DFT results

We ran SevenNet-0 (machine-learned potential) on cubic CaV7O12 (space group Im-3) (remark: without LO-TO splitting) and found that its highest zone-center phonon frequency is 597 cm-1.
When cubic Rb2MgCaF6 (space group Fm-3m) is calculated with r2SCAN (remark: without LO-TO splitting), the highest zone-center phonon frequency is 485 cm-1.
When trigonal Cd3Mg3S2Se4 (space group P3m1) is calculated with SevenNet-0 (machine-learned potential) (remark: without LO-TO splitting), the highest zone-center phonon frequency is 319 cm-1.
When tetragonal Y2W (space group I4/mmm) (4 GPa) is calculated with r2SCAN (remark: without LO-TO splitting), the highest zone-center phonon frequency is 188 cm-1.
We ran r2SCAN+D3(BJ) on monoclinic C3H6N2S (space group P21/c) (0.5 GPa) (remark: without LO-TO splitting) and found that its highest zone-center phonon frequency is 3539 cm-1.
When trigonal Mn9Cd3CN2 (space group P-3m1) is calculated with SevenNet-0 (machine-learned potential) (remark: without LO-TO splitting), the highest zone-center phonon frequency is 476 cm-1.
When rhombohedral Na3SbF6 (space group R3) is calculated with SevenNet-l3i5 (machine-learned potential) (remark: without LO-TO splitting), the highest zone-center phonon frequency is 386 cm-1.
We ran PBEsol on tetragonal ScRuZn5 (space group P4/mmm) (remark: without LO-TO splitting) and found that its highest zone-center phonon frequency is 272 cm-1.
When C10H22MnN4O16P4 (space group P-1) (at 7.5 GPa) is calculated with rVV10 (remark: without LO-TO splitting), the highest zone-center phonon frequency is 3407 cm-1.
When tetragonal HfZrTiSiSe8 (space group I-4) is calculated with MACE-MPA-0+D3(BJ) (machine-learned potential) (remark: without LO-TO splitting), the highest zone-center phonon frequency is 318 cm-1.
We ran PET-OMAD-S (machine-learned potential) on tetragonal Ta5V3 (space group P4/mmm) (remark: without LO-TO splitting) and found that its highest zone-center phonon frequency is 234 cm-1.
When hexagonal Y3RhPd2Ga3 (space group P-62m) is calculated with PET-OMAD-S (machine-learned potential) (remark: without LO-TO splitting), the highest zone-center phonon frequency is 187 cm-1.